DFT results

the Cu2FeSnS4 (100) surface [I-42m] (d_slab = 13.5 Å) was studied in PBEsol (remark: not the ground state), where its surface energy equals 0.80 J/m2.
SrMgIrGe2 [I-4m2] was studied in HSE06, where its density of states within about 0.4 eV of the Fermi level equals 0.460 states/eV per atom.
Within r2SCAN+SOC, a Sn-for-Zr substitution (site 2 of 2) in Zr4InC2Se [P-6m2] (on 1 of 16 sublattice sites) is found to have a density of states within about 0.4 eV of the Fermi level of 0.296 states/eV per atom.
A neutral In vacancy (site 4 of 6) in In6AlAs2Sb5 [Cm] (42-atom cell) was studied in PBEsol (remark: doubtful: the moment doesn't fit the electron count, so bands are partly filled on this k-mesh), where its net spin moment of the cell equals 0.574 μB and its largest spin moment on one atom equals 0.075 μB.
the Bi2InSbTe6 (010) surface [Imm2] (d_slab = 6.3 Å) was studied in r2SCAN (remark: doubtful: it includes the strain energy of another functional's geometry), where its surface energy equals 0.14 J/m2.
Within PBEsol, Ni2PtF8 [C2/m] (remark: not the ground state) is found to have a volume of 11.6 Å³/atom.
the Cd3S2Te (010) surface [Imm2] (d_slab = 6.4 Å) was studied in HSE06, where its mean distance to the nearest neighbour equals 2.540 Å, its distance between the film's outermost nuclei equals 4.567 Å and its shortest distance between two atoms equals 2.476 Å.
Within HISS, a film with its surfaces parallel to the (10-11) planes of Cr8Ru5 (~8 Å thick, outermost Cr replaced by Ta) is found to have a calculated band gap of 0.00 eV.
Within PBEsol+DMFT, TiCo2Cu [P4/mmm] is found to have a largest lasting moment of a d shell in the paramagnet of 0.345 μB and a largest instantaneous moment of a d shell of 1.621 μB.
Within rVV10, a Sb-for-Bi substitution in BiAlO3 [P4mm] (on 1 of 8 sublattice sites) (remark: doubtful: it includes the strain energy of another functional's geometry) is found to have a substitution energy of 0.19 eV.
Within r2SCAN, a neutral vacancy on the N sublattice (next to 3 Nb and 3 Zr) in HfZrNb2N4 [P-6m2] (periodic cell with 32 atoms) is found to have a mean outward shift of the defect site's first shell of neighbours of 0.011 Å and a largest shift of a host atom of 0.046 Å.
Ta3Nb2Fe [Cmmm] was studied in r2SCAN, where its net magnetic moment equals 0.08 μB/atom.
A Mo-for-Ti substitution in geikielite (MgTiO3) (on 1 of 8 sublattice sites) was studied in LC-ωPBE (remark: doubtful: the run may have ended in a false, metastable or unconverged electronic or spin state), where its calculated widest gap near the Fermi level equals 2.513 eV and its calculated gap between filled and empty levels equals 0.000 eV. As measured, undoped MgTiO3 (geikielite, R-3) has a band gap of 3.7 eV.
An In-for-Mg substitution (site 1 of 2) in MgCdTe2 [R3m] (on 1 of 8 sublattice sites) was studied in r2SCAN, where its lattice constant a equals 4.630 Å, its lattice constant c equals 45.26 Å, its mean distance from the doped site to its 4 nearest neighbours equals 2.962 Å and its change in volume per atom equals 1.393 %.
Within HISS, a Nb-for-Mg substitution in hexagonal MgB2 (on 1 of 8 sublattice sites) is found to have a density of states within about 0.4 eV of the Fermi level of 0.179 states/eV per atom.
the KLiS (100) surface [P4/nmm] (d_slab = 12.8 Å) was studied in HSE06, where its mean distance to the nearest neighbour equals 2.652 Å, its distance between the film's outermost nuclei equals 10.94 Å and its shortest distance between two atoms equals 2.349 Å.
SrRuO3 [R-3m] was studied in MS1 (remark: doubtful: it includes the strain energy of another functional's geometry), where its formation energy equals -1.86 eV/atom.
Fe2Co8Ni5Pd [Cm] was studied in PET-OMat-S (machine-learned potential), where its volume equals 11.2 Å³/atom.
Neutral interstitial Zn in Ti3Ir2Zn3 [P-62m] (periodic cell with 24 atoms) was studied in r2SCAN, where its largest shift of a host atom equals 0.258 Å.
CaScCu2Ga2 [P-3m1] was studied in PBEsol (remark: without LO-TO splitting), where its highest zone-center phonon frequency equals 246 cm-1.
A Sb-for-S substitution (4-fold site) in TiVS3 [P2_1/m] (on 1 of 18 sublattice sites) was studied in HSE06, where its density of states within about 0.4 eV of the Fermi level equals 0.405 states/eV per atom.
A neutral Ir-on-Cu antisite in Ti2Ir2NiCuGa2 [P-4m2] (32-atom cell) was studied in r2SCAN, where its density of states within about 0.4 eV of the Fermi level equals 0.570 states/eV per atom.
Within HSE06, BaLa2RuO6 [R-3] is found to have a calculated widest gap near the Fermi level of 2.078 eV, a calculated gap between filled and empty levels of 2.078 eV and a largest spin moment on one atom of 1.408 μB.
rutile MgF2 was studied in r2SCAN, where its bulk modulus equals 105 GPa. In the lab, it shows a bulk modulus of 100.99 GPa (rutile, single crystal, 298 K, adiabatic, Hill average from single-crystal constants, ultrasonic pulse).